{"formula": "Ba2CuPdSn6", "sg": "Amm2", "xc": "r²SCAN+SOC", "heat of formation [eV atom⁻¹]": -0.55}
{"formula": "Hf4InGa", "sg": "C2/m", "xc": "AM05", "remark": "doubtful: it includes the strain energy of another functional's geometry", "heat of formation [eV atom⁻¹]": -0.26}